Calculated properties

Q: What does r2SCAN give for SrHfNb$_2$O$_8$ in #164?
A: The formation enthalpy is -3.15 eV/atom.